First-principles data

ScAgC2 (space group P4/nmm) | PET-MAD-S 1.6 (machine-learned potential) | lowest zone-centre optic mode frequency (negative when imaginary): -107.9 1/cm
rhombohedral Mg2HfGeO6 (space group R3, rhombohedral) | r2SCAN0 | calculated Eg^dir: 7.295 eV
trigonal InGa3Se3S (space group P3m1, trigonal), -0.8% (0001) biaxial strain | HSE06@PBE | calculated E_gap: 1.60 eV
BSb, 2D sheet | PET-OMat-S+D3(BJ) (machine-learned potential) (remark: without LO-TO splitting) | ω_max(Γ): 703 1/cm
tetragonal Ba4Zr3SnO12 (space group P4/mmm, tetragonal), -1% (001) biaxial strain | GGA-PBEsol | volume per atom: 14.3 Å³/atom
Mg2Zn3O5 (space group Imm2) | r²SCAN | a-axis lattice constant: 3.228 Å | b lattice parameter: 16.09 Å | lattice parameter c: 4.558 Å | density: 4.556 g/cm³ | avg. NN distance rNN: 1.968 Å | shortest Mg nearest-neighbour distance: 1.961 Å
monoclinic CsHSO4, uniaxially strained by -0.8% along [100] | HSE06@PBE | calculated E_gap: 7.56 eV
rutile SnO2 (space group P42/mnm), +1.5% uniaxial strain along [100] | GW (G0W0 from PBE) | calculated E_gap: 2.48 eV; vs measured: SnO2 (P42/mnm): band gap 3.5 eV (n-type electrode)
trigonal TiSiC2 (space group P3m1, trigonal) | r²SCAN (remark: doubtful: it includes the strain energy of another functional's geometry) | ΔHf: -0.28 eV atom⁻¹
ScAgOS (space group I-4m2) | SevenNet-l3i5 (machine-learned potential) | lowest zone-centre optic mode frequency (negative when imaginary): -298.1 1/cm
As4O3S3 (space group C2) | MACE-MPA-0+D3(BJ) (machine-learned potential) | lowest zone-centre optic mode frequency (negative when imaginary): 26.92 1/cm
4H-Ag, shear strain of +3% between the [0001] and [11-20] directions | r²SCAN (remark: doubtful: the differences between the cells may be largely numerical noise or rounding) | N(E) within ~0.2 eV of EF: 0.264 states/eV per atom
trigonal ZnSiN2 (space group P3m1, trigonal), +3.6% equibiaxial strain in (0001), other strain components zero | r²SCAN | calculated E_gap: 0.59 eV
trigonal AlSbO4 (space group P3121, trigonal), +1.5% (0001) biaxial strain | GGA-PBE | volume per atom: 16.8 Å³/atom
tetragonal TiNbCuAl5 (space group P4/mmm, tetragonal) | WC | N(E) within ~0.2 eV of EF: 0.733 states/eV per atom
β-LiAl (space group Fd-3m), at 2.5 GPa | LDA | volume per atom: 14.7 Å³/atom
SnSeTe, 2D sheet, isotropic in-plane strain of +2.4% | r²SCAN (remark: doubtful) | valence band maximum below the vacuum level: 5.62 eV
orthorhombic SnGeSi2O8 (space group Imm2, orthorhombic), under 5 GPa | TPSS | volume per atom: 9.2 Å³/atom
MnFePtNi (space group Pmmm) | SevenNet-l3i5 (machine-learned potential) | volume per atom: 12.7 Å³/atom
tetragonal BaPbTi2O6 (space group P4/mmm, tetragonal), lattice fixed to that of SrPbTi2O6 | RPBE (remark: doubtful) | direction-averaged hole mass mh (harmonic mean): 1.540 m0
Mn3Ge (space group Pm-3m) | GGA-PBEsol | volume per atom: 11.6 Å³/atom
Pb3MgO4 (space group P4/mmm) | GGA-PBEsol | calculated E_gap: 0.00 eV
tetragonal HfTiCu2Ge2 (space group I4mm, tetragonal), +1.2% (110) biaxial strain | GGA-PBEsol | N(E) within ~0.2 eV of EF: 0.329 states/eV per atom | strain energy: 4.481 meV per atom | ⟨σ∥⟩ (tension positive): 4.119 GPa
trigonal ordered Si0.25Ge0.75 (space group P3m1, trigonal) | GGA-PBE | ΔHf: 0.04 eV atom⁻¹